When a neutral aluminum monovacancy (site 2 of 2) in aluminum tantalum niobium oxide Al2TaNbO8 [Pnc2] (48-atom cell, from the pure elements) is calculated with MACE-MPA-0 (machine-learned potential), the ΔE_f is 11.41 eV. We ran PBE on a neutral niobium monovacancy (site 2 of 2) in niobium tungsten silicide Nb3WSi8 [Immm] (36-atom cell, from the pure elements) and found that its ΔE_f is 4.81 eV. When a neutral Ge vacancy in TiPtGe [I-4m2] (under +0.8% of biaxial strain in the (001) plane (on the ordered crystal's own axes), 24-atom cell, from the pure elements) is calculated with SevenNet-l3i5+D3(BJ) (machine-learned potential), the ΔE_f is 2.77 eV. When a neutral phosphorus monovacancy in As2 Mg4 P2 Pb1 [P4/mmm] (36-atom cell, from the pure elements) is calculated with r2SCAN (remark: doubtful: the cells may differ in a second way, such as a distortion that only some of them made, so their differences needn't come from the stated change), the ΔE_f is -0.50 eV. When neutral interstitial bismuth in C15 CsBi2 (24-atom cell, Cs-rich) is calculated with SevenNet-l3i5 (machine-learned potential) (remark: doubtful), the ΔE_f is 1.44 eV. When a neutral O vacancy (next to 1 Ge, 1 Si and 1 Ti) in Ti2SiGeO8 [Immm] (36-atom cell, from the pure elements) is calculated with PBEsol, the ΔE_f is 4.43 eV. We ran PBE+D3(BJ) on a neutral aluminum monovacancy in aluminum antimonide AlSb (32-atom cell, Sb-rich) and found that its ΔE_f is 2.49 eV. When a neutral aluminum-on-magnesium antisite defect in MgMo4Al intermetallic [C2/m] (36-atom cell, from the pure elements) is calculated with PET-OMat-S (machine-learned potential), the ΔE_f is -1.38 eV. When a neutral H interstitial in TiH [Fm-3m] (54-atom cell, H-rich) is calculated with rSCAN (remark: doubtful: it includes the strain energy of another functional's geometry), the ΔE_f is -0.45 eV. When a neutral cadmium monovacancy (site 1 of 2) in cadmium magnesium selenide Cd3MgSe4 [R-3m] (32-atom cell, from the pure elements) is calculated with optB86b-vdW (remark: doubtful: it includes the strain energy of another functional's geometry), the ΔE_f is 2.33 eV. We ran PBE on a neutral oxygen monovacancy (6-fold site) in orthorhombic SrCuO2 (32-atom cell, from the pure elements) (remark: doubtful: it includes the strain energy of another functional's geometry) and found that its ΔE_f is 4.06 eV. We ran PBEsol on a neutral zirconium monovacancy in a sheet of hafnium zirconium selenide HfZrSe4 (24-atom cell, from the pure elements) (remark: doubtful: the cell's symmetry or starting geometry may have kept it from a lower structure) and found that its ΔE_f is 7.33 eV. We ran PET-OMat-S (machine-learned potential) on neutral interstitial phosphorus in As2 Ga1 In4 P3 [Cm] (30-atom cell, from the pure elements) and found that its ΔE_f is 1.91 eV. When a neutral oxygen monovacancy in magnesium oxide MgO (54-atom cell, Mg-rich) is calculated with MACE-MPA-0 (machine-learned potential), the ΔE_f is 1.76 eV. We ran PET-MAD-S 1.6 (machine-learned potential) on a neutral Cu vacancy in 2H-CuGaO2 [P63/mmc] (32-atom cell, from the pure elements) and found that its ΔE_f is 1.02 eV. We ran PBE+D3(BJ) on neutral interstitial hafnium in hafnium titanium selenide HfTiSe4 [P-3m1] (24-atom cell, from the pure elements) and found that its ΔE_f is -1.82 eV. When a neutral carbon monovacancy (site 2 of 3) in C5 Pb2 Si3 [C2] (30-atom cell, from the pure elements) is calculated with SCAN (remark: doubtful: it includes the strain energy of another functional's geometry), the ΔE_f is 1.21 eV. When a neutral bismuth monovacancy in BiCu intermetallic [P6_3/mmc] (32-atom cell, Bi-rich) is calculated with r2SCAN (remark: doubtful), the ΔE_f is 0.93 eV. When a neutral vanadium monovacancy in yttrium vanadium oxide YVO4 [I4_1/amd] (36-atom cell, from the pure elements) is calculated with PBEsol, the ΔE_f is 12.23 eV. When a neutral silicon monovacancy (site 2 of 13) in Ge1 Si13 [R3m] (42-atom cell, Si-rich) is calculated with MACE-MPA-0 (machine-learned potential), the ΔE_f is 2.68 eV. We ran r²SCAN+D3(BJ) on a neutral nitrogen monovacancy in FeOCl-type ZrNBr (24-atom cell, from the pure elements) and found that its ΔE_f is 4.25 eV. We ran PBEsol on neutral interstitial scandium in half-Heusler ScNiSb (24-atom cell, from the pure elements) (remark: doubtful) and found that its ΔE_f is 2.38 eV. When a neutral Ga vacancy in NiGa2S4 [C2/m] (28-atom cell, from the pure elements) is calculated with rev-vdW-DF2 (remark: doubtful), the ΔE_f is 2.32 eV. We ran MACE-MPA-0+D3(BJ) (machine-learned potential) on a neutral mercury monovacancy (site 1 of 3) in Cd3 Hg3 S2 Se4 [P3m1] (36-atom cell, from the pure elements) and found that its ΔE_f is 1.87 eV. We ran PET-OMat-S+D3(BJ) (machine-learned potential) on a neutral Te vacancy in In2TeSe [R3m] (28-atom cell, from the pure elements) and found that its ΔE_f is 1.55 eV. When a neutral aluminum monovacancy (site 2 of 3) in HfAl3 intermetallic [C2/m] (32-atom cell, Al-rich) is calculated with SevenNet-0 (machine-learned potential), the ΔE_f is 1.71 eV. We ran PET-OMat-S (machine-learned potential) on a neutral Se vacancy (3-fold site) in Mo4GaSe8 [F-43m] (26-atom cell, from the pure elements) and found that its ΔE_f is 3.25 eV. When a neutral Hf vacancy in rock-salt HfN [Fm-3m] (54-atom cell, Hf-rich) is calculated with r²SCAN+rVV10 (remark: doubtful: it includes the strain energy of another functional's geometry), the ΔE_f is 1.71 eV. We ran PBEsol on a neutral lithium interstitial in barium calcium tungsten oxide Ba2CaWO6 [I4/m] (30-atom cell, from the pure elements) (remark: doubtful: it includes the strain energy of another functional's geometry) and found that its ΔE_f is 1.40 eV. We ran PBEsol on a neutral lithium interstitial in cesium rubidium zirconium chloride CsRbZrCl6 [F-43m] (36-atom cell, from the pure elements) (remark: doubtful: it includes the strain energy of another functional's geometry) and found that its ΔE_f is -0.43 eV. When a neutral aluminum-on-gallium antisite defect in gallium aluminum oxide GaAl3O6 [R3] (40-atom cell, from the pure elements) is calculated with SevenNet-0 (machine-learned potential), the ΔE_f is -2.95 eV. We ran PBEsol+D3(BJ) on a neutral aluminum monovacancy (6-fold site) in θ-Al2O3 [C2/m] (30-atom cell, Al-rich) (remark: doubtful: it includes the strain energy of another functional's geometry) and found that its ΔE_f is 12.81 eV.